DFT results

- β-Ga$_{2}$O$_{3}$ (space group #12), substitutional zirconium on the gallium site paired with substitutional calcium on the gallium site, charge 0, on the Ga site with 6 O at 1.94 to 2.07 Å, atom: Zr with 6 O at 1.96 to 2.19 Å, part of the defect: DFT (r2SCAN) Bader charge of Zr (ground state) 2.65 e
- zircon-type ZrSiO$_{4}$, hydrogen in an interstitial position paired with substitutional phosphorus on the silicon site, charge -2: DFT (r2SCAN) Bader charge of Zr (one atom 2.9 Å from the defect's centre) 2.73 e, Bader charge of Si (one atom 3.0 Å from the defect's centre, the lower in value of 2 sorts there) 3.11 e, Bader charge of Si (one atom 3.0 Å from the defect's centre, the higher in value of 2 sorts there) 3.18 e, Bader charge of O (one atom 3.1 Å from the defect's centre) -1.47 e, Bader charge of O (one atom 3.2 Å from the defect's centre) -1.49 e, Bader charge of O (one atom 3.3 Å from the defect's centre) -1.46 e
- m-ZrO$_{2}$, vacancy on the oxygen sublattice paired with substitutional scandium on the zirconium site, charge -1, on the O site with 4 Zr at 2.15 to 2.27 Å, atom: Zr with 6 O at 2.07 to 2.23 Å, 2.2 Å from the defect: DFT (r2SCAN) (remark: the vacancy's electrons may be shared out unevenly) Bader charge of Zr (ground state) 2.08 e, change in the Bader charge of Zr (from the perfect crystal) -0.58 e
- AlN, interstitial nitrogen paired with substitutional zirconium on the aluminum site, charge -2, atom: Zr with 6 N at 2.09 to 2.94 Å, part of the defect: DFT (r2SCAN) Bader charge of Zr (ground state) 2.21 e
- one Zr atom on a free-standing octahedral (1T) SnS$_{2}$ monolayer missing one S atom from the upper face and a nearest S atom from the lower face, where it lands: r2SCAN+rVV10 Bader charge of Zr 1.68 e, Hirshfeld moment of Zr 0.00 μB, net spin moment 0.0 μB, shortest Zr-S distance 2.39 Å, shortest Zr-Sn distance 2.83 Å
- W2N (space group I41/amd), Zr on W's site: DFT (r2SCAN) Bader charge of Zr 1.59 e, magnetic moment of Zr 0 μB, relaxation volume 4.8 Å³, shortest Zr-N distance 2.20 Å
- corundum (Al$_{2}$O$_{3}$), substitutional zirconium on the aluminum site paired with substitutional carbon on the oxygen site, charge -1, atom: Zr with 1 C at 1.96 Å and 5 O at 2.00 to 2.23 Å, part of the defect: DFT (r2SCAN) Bader charge of Zr (ground state) 2.33 e